{"formula": "β-Si₃N₄(0001) slab covered with 6.0 F/nm² and 6.0 NH/nm²", "case": "etch step (*N)2SiF2 + HF(g) + H2O(g) → (*N)SiF3 + *NH + H2O(g) (HF breaking the Si-N back bond, with H2O as the proton's relay; once the site has reacted with 1 HF; the site also has a dative bond to *NH2), supercell cross-section 1.50 nm²", "xc": "r2SCAN+rVV10", "remark": "charges from the smooth valence density", "Bader charge of the reacting N atom at the transition state [e]": -2.19, "Bader charge of the reacting Si atom at the transition state [e]": 3.17, "Bader charge of the reacting F atom at the transition state [e]": -0.79, "Bader charge of the reacting O atom at the transition state [e]": -1.35}